Calculated properties

(100) CaSc$_{2}$Pd$_{2}$ surface [P4/mbm, No. 127], 7.8 Å thick film
functional: optPBE-vdW
work function: 3.6 eV

BaBi$_{2}$O$_{4}$ [C2/m, No. 12], 2D sheet, 2 monolayers
functional: r2SCAN+D3(BJ)
ionization potential: 4.9 eV

(11$\bar{2}$0) Ru$_{3}$Pt$_{2}$Ni surface [P3m1, No. 156], 6.8 Å thick film
functional: DFT-PBEsol
mean distance to the nearest neighbour: 2.508 Å
distance between the film's outermost nuclei: 5.427 Å
shortest distance between two atoms: 2.371 Å

(100) TaNi$_{5}$ surface [C2/m, No. 12], 15.2 Å thick film
functional: HSE12s
computed band gap: 0.0 eV

Rb$_{2}$TeSe$_{2}$ [Cc, No. 9], neutral Se on the Te site, cell size N$_{atoms}$ = 30
functional: DFT-r2SCAN
mean outward shift of the defect site's first shell of neighbours: -0.052 Å
largest shift of a host atom: 0.088 Å

TaRh [Pmma], (100) surface, 6.8 Å film
functional: r2SCAN+rVV10
density of states within about 0.2 eV of the Fermi level: 1.184 states/eV per atom

Y$_{2}$VPO$_{8}$ [I$\bar{4}$m2, No. 119], F at the O position (next to 1 P), 1-in-24 replacement
functional: r2SCAN+D3(BJ)-ATM
net spin moment of the cell: 1 μB
largest spin moment on one atom: 0.674 μB

MgHg2STeSe [P1]
functional: optPBE-vdW
remark: doubtful: the gap is so narrow that the bands may be crossed or inverted
computed band gap: 0.1 eV

BaMgH4 [Cmcm], (110) surface, 7.9 Å film
functional: DFT-HSE06
electron affinity: 0.8 eV

Cu$_{2}$HgSiSe$_{4}$ [Pmn2$_{1}$, No. 31], Bi at the Cu position, 1-in-8 replacement
functional: DFT (LDA)
remark: doubtful: it includes the strain energy of another functional's geometry
substitution energy: 2.1 eV

MnPtNi$_{2}$N [P4/mmm, No. 123], Cr at the Mn position, 1-in-8 replacement
functional: r2SCAN+rVV10
remark: doubtful
net spin moment of the cell: 5.045 μB

monoclinic Li2US3 [C2/m], neutral S self-interstitial, 36 atoms per supercell, pure elements as reference
functional: SevenNet-0 (machine-learned potential)
formation energy: 0.6 eV